First-principles data

compound	symmetry	case	functional	remark	result
HfTi4C2N3	#107	Zr on the Hf site (Zr_{Hf}), 1-in-5 replacement	DFT-HSE06	-	mean density of states in a window of roughly ±0.4 eV centred on EF 0.238 states/eV per atom
HfZrC	#156	neutral C vacancy (V_{C}), 27-atom host supercell	DFT-r2SCAN	-	mean density of states in a window of roughly ±0.4 eV centred on EF 0.740 states/eV per atom
Ba2AuAg3Sn4	#21	-	DFT-PBEsol	-	mean density of states in a window of roughly ±0.4 eV centred on EF 0.461 states/eV per atom
La2Cu3Ga4Al	P-4m2	neutral La-on-Ga antisite (site 1 of 3), 30-atom cell	HSEsol	-	mean density of states in a window of roughly ±0.4 eV centred on EF 0.344 states/eV per atom
Ru5Co3	P3m1	-	DFT-HSE06	-	mean density of states in a window of roughly ±0.4 eV centred on EF 0.571 states/eV per atom; spin polarisation near the Fermi level -16.13 %; largest local magnetic moment (spin contribution) 2.171 Bohr magnetons
scheelite-type SmVO4	-	-	DFT-r2SCAN	-	mean density of states in a window of roughly ±0.4 eV centred on EF 0.481 states/eV per atom; spin polarisation near the Fermi level 99.99 %; largest local magnetic moment (spin contribution) 4.960 Bohr magnetons
Ca2Pt4CuGe3	P-4m2	neutral Pt vacancy (site 3 of 3), 30-atom cell	r²SCAN+SOC	-	mean density of states in a window of roughly ±0.4 eV centred on EF 0.461 states/eV per atom
L12 TiPd3	#221	Sc on the Ti site (Sc_{Ti}), 25% Sc doping	AM05	doubtful: the average over energy may be far from the value at the Fermi level itself, and can even change the other way	mean density of states in a window of roughly ±0.4 eV centred on EF 0.307 states/eV per atom
Ba2GaAsP	#59	neutral As self-interstitial (As_{i}), 30-atom host supercell	DFT (LDA)	-	mean density of states in a window of roughly ±0.4 eV centred on EF 0.324 states/eV per atom
La2PtAl3	#166	neutral N interstitial defect (N_{i}), 24-atom host supercell	DFT-r2SCAN	-	mean density of states in a window of roughly ±0.4 eV centred on EF 0.502 states/eV per atom
Ba2PtZn3Ga4	P-4m2	Ag substituting for Pt, 1 in 4	DFT-r2SCAN	-	mean density of states in a window of roughly ±0.4 eV centred on EF 0.469 states/eV per atom
Ti3AuC	Pm-3m	O substituting for C, 1 in 8	DFT-HSE06	-	mean density of states in a window of roughly ±0.4 eV centred on EF 0.358 states/eV per atom